r2SCAN gives Ti8Cd4N7 (P-3m1) a bulk modulus of 160 GPa.
r2SCAN gives CsSb4O6Cl (P6/mmm) a calculated band gap of 3.42 eV.
r2SCAN+rVV10 gives CdLuAsSe (P3m1) a volume of 25.4 Å³ per atom.
r2SCAN predicts that the (0001) surface of AgAl4 (R-3m) (another cut) has a work function of 4.14 eV.